Relaxed structures from a DFT study of Li on Hf's site in HfZrO4 (P21)

They can include metastable forms and reference structures, such as a clean host or a free molecule. Learned potentials proposed many of the starting structures, and made any amorphous part.

A periodic cell (Hf15LiO64Zr16, charge -3), relaxed in r2SCAN with forces of up to 0.13 eV/Å left:
96
Lattice="-0.0046 0 10.5321 10.0993 0 5.2652 -0.0023 10.1551 5.266" pbc="T T T"
O 2.229 0.817 1.959
Zr 1.173 2.513 2.404
Zr 3.833 0.024 2.766
O 2.881 3.257 3.352
O 5.217 1.278 3.848
O 0.223 1.284 3.887
O 0.2 6.354 3.883
O 0.181 3.824 4.068
O 2.874 0.729 4.602
O 7.857 0.751 4.572
O 2.876 5.764 4.585
Hf 3.862 2.54 5.091
Hf 1.168 0.025 5.418
Hf 1.178 5.075 5.445
O 2.182 3.256 5.95
O 7.249 3.272 5.961
O 2.227 8.127 6.002
O 4.835 1.28 6.471
O 4.854 6.335 6.466
O 9.74 1.385 6.607
O 4.865 3.807 6.68
O 2.125 0.695 7.191
O 7.155 0.664 7.207
O 2.115 5.69 7.236
O 7.201 5.78 7.197
Zr 6.237 2.533 7.729
Zr 6.22 7.633 7.739
Zr 1.171 7.651 7.676
Zr 1.161 2.544 7.751
Zr 8.963 0.03 8.006
Zr 3.83 0.026 8.123
Zr 3.857 5.074 8.082
Zr 8.921 5.104 8.082
O 2.894 3.242 8.596
O 7.935 3.261 8.604
O 2.876 8.349 8.624
O 7.903 8.326 8.624
O 0.03 1.395 9.017
O 5.289 1.276 9.129
O 0.171 6.385 9.143
O 5.229 6.351 9.128
O 0.207 3.861 9.342
O 0.19 8.919 9.306
O 5.244 8.884 9.331
O 5.225 3.808 9.352
O 7.92 0.747 9.82
O 2.908 0.771 9.781
O 2.848 5.84 9.84
O 7.899 5.821 9.84
Hf 3.819 2.48 10.358
Hf 8.937 2.543 10.355
Hf 3.864 7.64 10.365
Hf 8.98 7.683 10.365
Hf 6.241 0.014 10.685
Hf 1.154 5.136 10.718
Hf 6.223 5.075 10.701
Hf 6.2 10.152 10.708
O 7.259 3.279 11.224
O 2.216 3.359 11.23
O 7.236 8.35 11.22
O 2.178 8.358 11.232
O 4.893 1.278 11.712
O 9.906 1.286 11.697
O 4.846 6.345 11.717
O 9.891 6.331 11.726
O 9.902 3.809 11.941
O 4.845 8.881 11.922
O 4.894 3.811 11.974
O 9.843 8.833 11.956
O 7.218 0.713 12.444
O 2.145 5.816 12.475
O 7.202 5.785 12.459
Zr 6.243 2.543 13.009
Zr 6.221 7.638 12.985
Zr 1.146 7.687 13.022
Zr 8.94 0.013 13.348
Zr 3.844 5.07 13.325
Zr 8.917 5.101 13.342
O 7.913 3.302 13.886
O 2.906 8.295 13.871
O 7.912 8.315 13.885
O 5.236 6.337 14.38
O 0.163 8.886 14.51
O 5.236 3.807 14.619
O 5.252 8.895 14.591
O 7.897 5.831 15.115
Hf 8.961 2.516 15.638
Hf 3.874 7.6 15.622
Hf 8.922 7.657 15.608
Li 1.394 9.922 15.899
Hf 6.226 5.066 15.968
O 7.236 8.354 16.5
O 9.882 6.404 17.021
O 9.925 3.882 17.182
O 4.854 8.89 17.192
O 9.886 8.924 17.152

A periodic cell (Hf15LiO64Zr16, charge -1), relaxed in r2SCAN with forces of up to 0.24 eV/Å left:
96
Lattice="-0.0046 0 10.5321 10.0993 0 5.2652 -0.0023 10.1551 5.266" pbc="T T T"
Zr 1.104 2.611 2.413
O 2.871 3.238 3.336
O 0.225 1.286 3.843
O 5.268 1.256 3.846
O 0.206 6.362 3.883
O 0.187 3.829 4.047
O 2.834 0.749 4.45
O 7.902 0.747 4.573
O 2.877 5.747 4.563
Hf 3.863 2.542 5.06
Hf 1.177 0.029 5.413
Hf 1.181 5.085 5.448
O 2.196 3.244 5.95
O 7.235 3.238 5.975
O 2.219 8.036 5.999
O 4.841 1.227 6.398
O 4.852 6.299 6.449
O 9.8 1.381 6.586
O 4.859 3.759 6.686
O 7.136 0.656 7.221
O 7.203 5.774 7.175
O 2.174 0.707 7.268
O 2.107 5.634 7.254
Zr 6.224 2.502 7.741
Zr 1.165 2.579 7.747
Zr 1.187 7.631 7.679
Zr 6.247 7.598 7.715
Zr 8.968 0.027 7.999
Zr 3.859 5.028 8.071
Zr 8.909 5.129 8.084
Zr 3.964 10.137 8.065
O 7.923 3.273 8.596
O 7.906 8.321 8.609
O 2.885 8.37 8.611
O 2.882 3.175 8.696
O 0.048 1.403 8.998
O 4.98 1.236 9.13
O 5.221 6.333 9.101
O 0.173 6.397 9.153
O 5.258 3.792 9.35
O 0.211 3.873 9.348
O 0.2 8.94 9.317
O 5.253 8.876 9.31
O 7.853 0.795 9.78
O 2.843 5.847 9.822
O 7.902 5.837 9.827
Hf 8.929 2.55 10.344
Hf 3.862 7.6 10.333
Hf 8.987 7.674 10.36
Hf 3.865 2.605 10.488
O 2.566 0.894 10.711
Hf 6.245 5.084 10.686
Hf 1.15 5.17 10.721
Hf 6.266 10.138 10.678
O 7.263 3.282 11.225
O 7.258 8.344 11.217
O 2.23 3.474 11.314
O 2.246 8.429 11.256
O 4.938 1.281 11.732
O 9.933 1.287 11.669
O 4.861 6.333 11.697
O 9.891 6.336 11.735
O 9.896 3.816 11.924
O 4.897 8.842 11.893
O 9.876 8.853 11.948
O 4.891 3.804 11.952
O 2.37 0.887 12.198
O 7.239 0.71 12.432
O 7.214 5.763 12.451
O 2.159 5.894 12.464
Zr 6.282 2.544 13.003
Zr 6.273 7.588 12.998
Zr 1.145 7.705 13.032
Zr 3.915 10.051 13.185
Zr 8.954 0.018 13.324
Zr 3.823 5.071 13.306
Zr 8.938 5.105 13.345
O 7.928 3.303 13.899
O 7.946 8.319 13.87
O 2.893 8.371 13.907
O 5.221 6.319 14.357
O 0.15 8.892 14.509
O 5.231 3.791 14.599
O 5.274 8.879 14.554
O 7.883 5.844 15.102
Hf 8.97 2.521 15.626
Hf 3.878 7.573 15.614
Hf 8.929 7.66 15.607
Li 0.992 9.892 15.939
Hf 6.23 10.149 15.942
Hf 6.231 5.037 15.954
O 7.243 8.371 16.487
O 9.879 6.422 17.03
O 9.916 8.933 17.144
O 9.907 3.902 17.18
O 4.861 8.87 17.172

A periodic cell (Hf15LiO64Zr16, charge +1), relaxed in r2SCAN with forces of up to 0.44 eV/Å left:
96
Lattice="-0.0046 0 10.5321 10.0993 0 5.2652 -0.0023 10.1551 5.266" pbc="T T T"
Zr 1.026 2.708 2.509
O 2.845 3.241 3.347
O 0.216 1.304 3.863
O 5.294 1.267 3.911
O 0.204 6.372 3.905
O 0.161 3.858 4.081
O 2.815 0.764 4.401
O 7.93 0.726 4.609
O 2.851 5.855 4.572
Hf 3.861 2.539 5.096
Hf 1.177 0.033 5.436
Hf 6.264 0.013 5.465
Hf 1.179 5.109 5.461
O 7.236 3.225 5.986
O 2.218 3.324 5.993
O 2.338 8.509 5.981
O 4.888 6.29 6.431
O 4.825 1.243 6.456
O 9.933 1.379 6.587
O 4.869 3.773 6.702
O 2.179 0.715 7.243
O 7.177 0.69 7.23
O 7.214 5.779 7.171
O 2.193 5.897 7.161
Zr 6.274 7.577 7.726
Zr 6.221 2.52 7.767
Zr 1.143 2.568 7.755
Zr 1.108 7.655 7.775
Zr 8.971 0.035 8.015
Zr 3.853 5.056 8.05
Zr 8.895 5.162 8.108
Zr 4.04 10.083 8.139
O 7.921 3.29 8.623
O 7.905 8.34 8.617
O 2.861 8.387 8.6
O 2.865 3.2 8.685
O 0.053 1.379 9.023
O 5.197 6.341 9.094
O 5.074 1.258 9.168
O 0.181 6.389 9.154
O 0.205 8.939 9.333
O 5.242 8.883 9.339
O 5.234 3.812 9.36
O 0.192 3.858 9.356
O 7.867 0.785 9.812
O 2.826 5.82 9.824
O 7.88 5.876 9.835
O 2.717 0.557 10.219
Hf 3.881 2.604 10.448
Hf 8.893 2.552 10.374
Hf 3.847 7.589 10.361
Hf 8.986 7.697 10.366
Li 0.725 0.103 10.459
Hf 6.229 0.02 10.715
Hf 1.145 5.124 10.725
Hf 6.228 5.099 10.692
O 7.23 3.287 11.248
O 7.257 8.363 11.23
O 2.166 3.264 11.302
O 2.231 8.409 11.254
O 9.923 1.297 11.69
O 4.848 6.347 11.708
O 9.916 6.37 11.747
O 4.779 1.266 11.803
O 4.85 3.813 11.943
O 9.903 3.838 11.946
O 4.884 8.873 11.932
O 9.901 8.869 11.959
O 7.182 0.742 12.457
O 2.137 5.796 12.466
O 7.204 5.77 12.451
Zr 6.241 2.572 13.026
Zr 6.292 7.616 12.983
Zr 1.154 7.689 13.034
Zr 8.928 0.012 13.319
Zr 3.825 5.085 13.328
Zr 3.884 10.068 13.276
Zr 8.907 5.102 13.357
O 7.896 3.308 13.926
O 2.943 8.282 13.883
O 7.969 8.319 13.872
O 5.253 6.326 14.364
O 0.153 8.892 14.497
O 5.192 3.802 14.613
O 5.306 8.883 14.581
O 7.901 5.846 15.118
Hf 4.023 7.559 15.573
Hf 8.923 7.665 15.636
Hf 8.961 2.514 15.651
Hf 6.262 5.011 15.959
O 7.266 8.401 16.501
O 2.52 9.956 16.758
O 9.901 6.422 17.029
O 9.865 3.922 17.204
O 4.916 8.842 17.194
O 9.922 8.939 17.153

A periodic cell (Hf15LiO64Zr16, charge +3), relaxed in r2SCAN with forces of up to 0.36 eV/Å left:
96
Lattice="-0.0046 0 10.5321 10.0993 0 5.2652 -0.0023 10.1551 5.266" pbc="T T T"
O 2.117 0.684 2.051
Zr 1.276 2.505 2.503
Zr 3.838 0.011 2.811
O 2.903 3.263 3.363
O 0.061 1.246 3.756
O 5.242 1.286 3.857
O 0.181 6.378 3.904
O 0.203 3.807 4.06
O 2.823 0.783 4.591
O 2.838 5.804 4.551
Hf 3.932 2.535 5.102
Hf 6.314 0.01 5.385
Hf 1.127 5.141 5.417
Li 1.308 9.73 5.754
O 2.205 3.303 5.944
O 7.184 3.356 5.987
O 2.187 8.081 6.044
O 4.956 1.246 6.438
O 4.805 6.34 6.491
O 4.83 3.789 6.685
O 7.458 0.904 7.02
O 2.17 0.784 7.194
O 7.2 5.846 7.172
O 2.059 5.664 7.251
Zr 1.226 2.647 7.576
Zr 6.221 2.553 7.746
Zr 1.156 7.628 7.748
Zr 6.13 7.589 7.754
Zr 3.816 5.085 8.067
Zr 8.905 5.072 8.087
O 2.87 3.257 8.645
O 7.891 3.314 8.638
O 2.872 8.325 8.655
O 7.784 8.292 8.735
O 5.055 1.273 9.108
O 5.187 6.353 9.148
O 0.156 6.299 9.168
O 0.153 3.686 9.267
O 5.263 3.838 9.316
O 0.174 8.846 9.37
O 5.23 8.905 9.357
O 1.255 1.162 9.556
O 7.761 0.801 9.796
O 7.905 5.855 9.829
O 2.596 0.853 9.886
O 2.803 5.815 9.856
Hf 8.886 2.541 10.333
Hf 3.933 2.669 10.377
Hf 3.869 7.628 10.377
Hf 9.002 7.74 10.386
Hf 6.134 0.028 10.709
O 0.522 1.464 10.688
Hf 1.132 5.027 10.706
Hf 6.256 5.114 10.693
Hf 1.163 10.142 10.7
O 7.23 3.312 11.237
O 2.245 3.333 11.281
O 2.26 8.446 11.307
O 7.312 8.457 11.33
O 4.737 1.286 11.695
O 4.847 6.378 11.746
O 9.888 1.25 11.775
O 9.857 6.4 11.761
O 4.844 3.848 11.912
O 9.87 3.833 11.871
O 4.913 8.91 11.925
O 9.88 8.966 11.976
O 7.091 0.803 12.429
O 2.129 5.788 12.446
O 7.192 5.809 12.458
Zr 6.18 2.59 12.979
Zr 6.195 7.602 13.007
Zr 1.159 7.645 13.058
Zr 3.864 10.114 13.224
Zr 3.837 5.116 13.329
Zr 8.911 5.1 13.305
Zr 8.813 10.01 13.412
O 7.868 3.314 13.887
O 2.864 8.382 13.915
O 7.865 8.299 14.008
O 5.209 6.36 14.413
O 0.071 8.953 14.432
O 5.222 3.831 14.593
O 5.231 8.905 14.591
O 8.059 0.778 14.946
O 7.861 5.813 15.104
Hf 8.734 2.607 15.569
Hf 3.841 7.6 15.633
Hf 8.926 7.547 15.672
Hf 6.168 5.105 15.974
O 7.392 8.561 16.697
O 9.877 6.261 17.034
O 9.957 8.805 17.129
O 9.865 3.615 17.205
O 4.834 8.883 17.188
Zr 8.654 9.854 18.344

A periodic cell (Hf15LiO64Zr16, charge -2, atomic moments summing to 0.8 μB), relaxed in r2SCAN with forces of up to 0.20 eV/Å left:
96
Lattice="-0.0046 0 10.5321 10.0993 0 5.2652 -0.0023 10.1551 5.266" pbc="T T T"
O 2.227 0.788 1.927
Zr 1.172 2.509 2.401
Zr 3.84 0.005 2.771
O 2.882 3.255 3.346
O 5.211 1.272 3.83
O 0.218 1.279 3.879
O 0.204 6.356 3.884
O 0.183 3.821 4.065
O 2.855 0.732 4.598
O 7.863 0.757 4.568
O 2.876 5.763 4.58
Hf 3.862 2.546 5.08
Hf 1.155 0.016 5.426
Hf 1.175 5.074 5.441
O 2.186 3.253 5.957
O 7.25 3.266 5.964
O 2.222 8.131 6
O 4.842 1.264 6.444
O 4.851 6.328 6.467
O 9.745 1.375 6.598
O 4.866 3.795 6.679
O 7.146 0.661 7.209
O 2.116 5.683 7.237
O 7.203 5.779 7.195
O 2.156 0.7 7.264
Zr 6.242 2.527 7.724
Zr 6.229 7.627 7.741
Zr 1.171 7.652 7.674
Zr 1.149 2.569 7.752
Zr 8.96 0.031 8.002
Zr 3.86 5.073 8.065
Zr 8.928 5.106 8.078
O 2.904 3.2 8.619
O 7.934 3.26 8.6
O 2.874 8.337 8.627
O 7.905 8.337 8.623
O 0.044 1.393 9.024
O 5.214 1.274 9.119
O 5.226 6.348 9.12
O 0.176 6.387 9.15
O 5.243 3.823 9.345
O 0.211 3.864 9.338
O 0.192 8.924 9.315
O 5.231 8.88 9.339
O 2.79 0.787 9.833
O 7.905 0.757 9.815
O 2.854 5.82 9.836
O 7.905 5.83 9.83
Hf 8.934 2.545 10.349
Hf 3.878 2.586 10.386
Hf 3.857 7.619 10.358
Hf 8.985 7.685 10.364
Hf 6.245 0.008 10.689
Hf 1.154 5.138 10.724
Hf 6.244 5.092 10.7
Hf 6.218 10.144 10.691
O 7.254 3.282 11.22
O 2.228 3.362 11.238
O 7.237 8.347 11.223
O 2.19 8.372 11.242
O 4.858 1.268 11.679
O 9.925 1.29 11.699
O 4.855 6.345 11.716
O 9.895 6.333 11.728
O 9.896 3.814 11.937
O 4.857 8.874 11.929
O 4.889 3.81 11.955
O 9.846 8.837 11.955
O 7.211 0.72 12.443
O 2.153 5.83 12.471
O 7.208 5.787 12.459
Zr 6.254 2.545 13.007
Zr 6.242 7.623 12.994
Zr 1.152 7.695 13.036
Zr 3.842 5.078 13.326
Zr 8.925 5.108 13.344
Zr 3.894 10.141 13.311
Zr 8.945 0.018 13.355
O 7.914 3.304 13.882
O 2.915 8.315 13.874
O 7.918 8.317 13.889
O 5.236 6.338 14.381
O 0.162 8.893 14.519
O 5.239 3.807 14.609
O 5.243 8.904 14.596
O 7.898 5.832 15.113
Hf 8.965 2.515 15.637
Hf 3.868 7.592 15.626
Hf 8.925 7.654 15.614
Li 1.259 9.904 15.946
Hf 6.231 5.061 15.968
O 7.238 8.359 16.501
O 9.885 6.407 17.027
O 9.936 3.877 17.184
O 4.86 8.884 17.199
O 9.893 8.926 17.16

A periodic cell (Hf15LiO64Zr16, atomic moments summing to 0.9 μB), relaxed in r2SCAN with forces of up to 0.70 eV/Å left:
96
Lattice="-0.0046 0 10.5321 10.0993 0 5.2652 -0.0023 10.1551 5.266" pbc="T T T"
O 2.284 0.803 1.643
Zr 1.063 2.629 2.464
O 2.864 3.242 3.305
O 5.271 1.252 3.847
O 0.221 1.28 3.853
O 0.205 6.347 3.879
O 0.177 3.823 4.054
O 2.827 0.747 4.442
O 7.912 0.742 4.576
O 2.869 5.765 4.555
Hf 3.862 2.537 5.056
Hf 1.171 0.017 5.417
Hf 1.18 5.085 5.449
O 2.201 3.25 5.95
O 7.239 3.238 5.975
O 2.216 8.109 5.994
O 4.841 1.229 6.393
O 4.85 6.301 6.449
O 9.795 1.389 6.608
O 4.858 3.758 6.683
O 7.127 0.652 7.224
O 2.117 5.668 7.237
O 7.2 5.776 7.173
O 2.174 0.713 7.263
Zr 6.235 2.506 7.725
Zr 1.167 2.573 7.745
Zr 1.181 7.647 7.671
Zr 6.253 7.592 7.714
Zr 8.963 0.022 7.999
Zr 3.86 5.048 8.052
Zr 8.902 5.13 8.08
Zr 3.99 10.112 8.102
O 7.93 3.269 8.592
O 7.904 8.33 8.604
O 2.887 8.37 8.617
O 2.883 3.184 8.705
O 0.081 1.38 9.023
O 4.947 1.242 9.135
O 5.22 6.339 9.104
O 0.18 6.391 9.148
O 5.283 3.806 9.335
O 0.215 3.861 9.348
O 0.201 8.934 9.312
O 5.245 8.881 9.31
O 7.838 0.798 9.781
O 2.848 5.825 9.824
O 7.903 5.841 9.82
Hf 3.857 7.585 10.341
Hf 8.913 2.543 10.354
Hf 3.95 2.649 10.444
Hf 8.979 7.669 10.355
Hf 6.254 5.106 10.694
Hf 1.135 5.169 10.698
Hf 6.273 10.136 10.685
O 2.492 0.906 10.777
O 7.252 3.289 11.229
O 7.252 8.34 11.217
O 2.223 3.386 11.279
O 2.244 8.418 11.263
O 4.887 1.271 11.726
O 9.93 1.282 11.678
O 4.861 6.336 11.709
O 9.898 6.338 11.733
O 4.881 3.812 11.933
O 9.899 3.811 11.927
O 4.895 8.839 11.888
O 9.868 8.855 11.938
O 7.226 0.716 12.439
O 2.159 5.844 12.446
O 7.214 5.77 12.455
Zr 6.281 2.543 13.003
Zr 6.274 7.596 13.003
Zr 1.142 7.689 13.031
Zr 3.912 10.05 13.167
Zr 8.961 0.017 13.333
Zr 3.839 5.086 13.32
Zr 8.937 5.102 13.342
O 7.928 3.293 13.894
O 7.948 8.32 13.871
O 2.884 8.384 13.912
O 5.227 6.325 14.369
O 0.145 8.873 14.499
O 5.225 3.791 14.594
O 5.267 8.887 14.556
O 7.89 5.834 15.102
Hf 8.975 2.507 15.627
Hf 3.874 7.58 15.619
Hf 8.928 7.656 15.605
Li 1.02 9.751 15.932
Hf 6.234 5.038 15.955
Hf 6.229 10.138 15.953
O 7.243 8.371 16.485
O 9.882 6.414 17.021
O 9.916 8.923 17.147
O 9.919 3.902 17.187
O 4.862 8.867 17.179

A periodic cell (Hf15LiO64Zr16, charge +2, atomic moments summing to 0.9 μB), relaxed in r2SCAN with forces of up to 0.23 eV/Å left:
96
Lattice="-0.0046 0 10.5321 10.0993 0 5.2652 -0.0023 10.1551 5.266" pbc="T T T"
Zr 1.035 2.705 2.527
O 2.851 3.26 3.352
O 0.202 1.298 3.869
O 5.298 1.273 3.918
O 0.207 6.367 3.9
O 0.167 3.851 4.088
O 2.805 0.778 4.386
O 7.944 0.733 4.609
O 2.85 5.871 4.565
Hf 3.864 2.55 5.096
Hf 1.17 0.03 5.439
Hf 6.278 0.015 5.46
Hf 1.181 5.11 5.463
O 2.28 8.572 5.916
O 7.247 3.228 6.002
O 2.231 3.339 6.005
O 4.831 1.243 6.448
O 4.902 6.295 6.42
O 9.943 1.368 6.592
O 4.879 3.772 6.71
O 2.179 0.723 7.234
O 7.171 0.691 7.233
O 7.219 5.79 7.178
O 2.2 5.916 7.154
Zr 6.269 7.584 7.715
Zr 6.223 2.518 7.772
Zr 1.148 2.57 7.757
Zr 1.091 7.636 7.806
Zr 8.963 0.031 8.026
Zr 3.851 5.064 8.037
Zr 8.899 5.158 8.108
Zr 4.055 10.095 8.164
O 7.92 3.292 8.627
O 7.923 8.337 8.611
O 2.854 8.399 8.567
O 2.863 3.216 8.694
O 0.076 1.365 9.041
O 5.191 6.348 9.079
O 4.998 1.253 9.182
O 0.173 6.381 9.16
O 0.194 8.932 9.344
O 5.251 8.887 9.324
O 5.248 3.821 9.358
O 0.191 3.853 9.361
O 7.836 0.802 9.811
O 2.824 5.821 9.819
O 7.888 5.871 9.838
O 2.629 0.495 10.229
Hf 3.848 7.577 10.348
Hf 8.889 2.554 10.374
Hf 3.903 2.655 10.447
Hf 8.987 7.684 10.364
Li 0.547 0.092 10.532
Hf 6.212 0.019 10.715
Hf 1.144 5.117 10.727
Hf 6.24 5.106 10.694
O 2.237 8.415 11.241
O 7.271 8.373 11.228
O 2.172 3.248 11.307
O 7.232 3.293 11.258
O 9.912 1.296 11.699
O 4.854 6.351 11.698
O 4.729 1.265 11.803
O 9.921 6.371 11.752
O 4.858 3.823 11.943
O 4.899 8.869 11.902
O 9.912 3.839 11.951
O 9.912 8.872 11.963
O 7.161 0.736 12.461
O 2.142 5.797 12.459
O 7.208 5.776 12.454
Zr 6.245 2.575 13.031
Zr 6.303 7.62 12.969
Zr 1.159 7.681 13.033
Zr 3.893 10.058 13.214
Zr 8.928 0.021 13.319
Zr 3.825 5.088 13.322
Zr 8.904 5.091 13.357
O 7.901 3.299 13.929
O 2.948 8.291 13.867
O 7.972 8.319 13.875
O 5.253 6.336 14.355
O 0.164 8.887 14.513
O 5.199 3.809 14.615
O 5.308 8.889 14.556
O 7.899 5.84 15.118
Hf 4.05 7.537 15.538
Hf 8.915 7.656 15.646
Hf 8.972 2.518 15.657
Hf 6.275 5 15.971
O 7.249 8.407 16.496
O 2.446 9.94 16.657
O 9.904 6.414 17.026
O 9.879 3.911 17.215
O 4.872 8.844 17.173
O 9.926 8.935 17.164

A periodic cell (Hf15LiO64Zr16, charge -2, atomic moments summing to 0.8 μB), relaxed in r2SCAN with forces of up to 0.21 eV/Å left:
96
Lattice="-0.0046 0 10.5321 10.0993 0 5.2652 -0.0023 10.1551 5.266" pbc="T T T"
O 2.209 0.787 1.905
Zr 1.171 2.502 2.387
Zr 3.81 0.02 2.756
O 2.876 3.259 3.331
O 5.2 1.278 3.816
O 0.204 1.287 3.868
O 0.196 6.365 3.875
O 0.176 3.827 4.053
O 2.85 0.737 4.597
O 7.855 0.766 4.555
O 2.868 5.767 4.571
Hf 3.85 2.548 5.068
Hf 1.153 0.024 5.416
Hf 1.164 5.084 5.43
O 2.174 3.26 5.947
O 7.238 3.272 5.954
O 2.207 8.123 5.988
O 4.837 1.269 6.432
O 4.839 6.334 6.458
O 9.743 1.371 6.575
O 4.855 3.8 6.669
O 7.139 0.67 7.196
O 2.103 5.682 7.23
O 7.192 5.786 7.186
O 2.143 0.707 7.271
Zr 6.231 2.534 7.713
Zr 1.138 2.58 7.74
Zr 6.215 7.637 7.729
Zr 1.161 7.658 7.666
Zr 8.95 0.037 7.994
Zr 3.85 5.077 8.054
Zr 8.92 5.112 8.066
O 2.896 3.199 8.614
O 7.925 3.266 8.587
O 2.863 8.339 8.617
O 7.894 8.343 8.612
O 0.034 1.401 9.012
O 5.195 1.281 9.107
O 0.167 6.395 9.142
O 5.216 6.354 9.11
O 5.237 3.833 9.335
O 0.201 3.87 9.328
O 0.184 8.933 9.308
O 5.219 8.889 9.327
O 2.771 0.799 9.82
O 7.891 0.764 9.805
O 2.844 5.825 9.826
O 7.898 5.835 9.818
Hf 8.924 2.552 10.336
Hf 3.848 7.624 10.346
Hf 3.878 2.606 10.379
Hf 8.975 7.691 10.354
Hf 6.23 0.014 10.678
Hf 1.143 5.147 10.716
Hf 6.238 5.105 10.69
Hf 6.21 10.152 10.673
O 7.242 3.288 11.209
O 2.222 3.373 11.224
O 2.184 8.379 11.235
O 7.229 8.357 11.213
O 4.841 1.278 11.664
O 9.919 1.3 11.687
O 9.883 6.341 11.721
O 4.846 6.354 11.707
O 4.881 3.82 11.942
O 9.884 3.821 11.926
O 9.84 8.847 11.944
O 4.851 8.882 11.915
O 7.199 0.727 12.431
O 7.198 5.792 12.45
O 2.143 5.837 12.463
Zr 6.243 2.551 12.998
Zr 6.235 7.628 12.985
Zr 1.141 7.705 13.027
Zr 8.936 0.024 13.341
Zr 3.832 5.086 13.317
Zr 8.916 5.118 13.337
Zr 3.888 10.145 13.286
O 7.904 3.31 13.87
O 2.909 8.322 13.861
O 7.911 8.324 13.877
O 5.227 6.345 14.373
O 0.15 8.903 14.51
O 5.229 3.814 14.598
O 5.233 8.913 14.581
O 7.888 5.839 15.105
Hf 8.956 2.525 15.627
Hf 3.859 7.601 15.616
Hf 8.916 7.662 15.605
Hf 6.22 5.068 15.959
Li 1.183 9.959 16.003
O 7.227 8.368 16.49
O 9.874 6.413 17.02
O 9.929 3.878 17.175
O 4.845 8.894 17.189
O 9.884 8.934 17.151

A periodic cell (Hf15LiO64Zr16, charge -2, atomic moments summing to 0.8 μB), relaxed in r2SCAN with forces of up to 0.22 eV/Å left:
96
Lattice="-0.0046 0 10.5321 10.0993 0 5.2652 -0.0023 10.1551 5.266" pbc="T T T"
O 2.237 0.806 1.908
Zr 1.197 2.515 2.385
Zr 3.834 0.028 2.752
O 2.901 3.267 3.328
O 5.225 1.287 3.807
O 0.229 1.299 3.865
O 0.22 6.375 3.867
O 0.197 3.841 4.052
O 7.878 0.777 4.548
O 2.874 0.746 4.59
O 2.895 5.769 4.562
Hf 3.878 2.555 5.059
Hf 1.177 0.033 5.407
Hf 6.234 0.003 5.402
Hf 1.191 5.089 5.426
O 2.203 3.262 5.941
O 7.265 3.283 5.948
O 2.233 8.117 5.981
O 4.859 1.279 6.425
O 4.865 6.341 6.45
O 9.772 1.381 6.567
O 4.883 3.807 6.664
O 7.164 0.675 7.192
O 2.127 5.684 7.226
O 7.22 5.796 7.178
O 2.164 0.711 7.264
Zr 6.26 2.539 7.708
Zr 1.166 2.585 7.735
Zr 6.241 7.646 7.723
Zr 1.186 7.672 7.651
Zr 8.976 0.048 7.99
Zr 3.876 5.088 8.045
Zr 8.944 5.12 8.06
O 2.923 3.206 8.605
O 7.952 3.275 8.583
O 2.886 8.353 8.61
O 7.918 8.357 8.606
O 0.077 1.397 9.028
O 5.215 1.292 9.097
O 0.192 6.404 9.133
O 5.239 6.365 9.102
O 5.262 3.839 9.329
O 0.229 3.877 9.32
O 0.205 8.943 9.302
O 5.248 8.893 9.321
O 2.783 0.807 9.826
O 7.912 0.778 9.797
O 2.873 5.834 9.82
O 7.921 5.846 9.813
Hf 8.951 2.563 10.332
Hf 3.872 7.636 10.339
Hf 8.999 7.7 10.348
Hf 3.902 2.611 10.374
Hf 6.256 0.02 10.672
Hf 6.262 5.111 10.684
Hf 1.172 5.154 10.709
O 7.269 3.299 11.203
O 2.245 3.386 11.223
O 2.207 8.393 11.228
O 7.249 8.361 11.203
O 4.871 1.28 11.657
O 9.941 1.305 11.689
O 9.91 6.35 11.712
O 4.872 6.362 11.699
O 4.902 3.822 11.933
O 9.911 3.83 11.92
O 4.871 8.893 11.914
O 9.855 8.856 11.936
O 7.223 0.735 12.425
O 7.225 5.802 12.443
O 2.17 5.848 12.455
Zr 6.27 2.559 12.991
Zr 6.26 7.638 12.978
Zr 1.169 7.711 13.021
Zr 8.96 0.035 13.337
Zr 3.858 5.092 13.309
Zr 8.946 5.124 13.327
Zr 3.91 10.15 13.282
O 7.935 3.312 13.863
O 2.934 8.322 13.854
O 7.936 8.332 13.873
O 5.253 6.353 14.364
O 0.175 8.915 14.505
O 5.259 3.822 14.592
O 5.26 8.92 14.576
O 7.915 5.845 15.095
Hf 8.98 2.538 15.622
Hf 3.883 7.607 15.609
Hf 8.942 7.668 15.599
Li 1.142 10.07 15.883
Hf 6.247 5.078 15.953
O 7.251 8.374 16.483
O 9.9 6.419 17.011
O 9.908 8.941 17.145
O 9.952 3.887 17.166
O 4.868 8.901 17.18
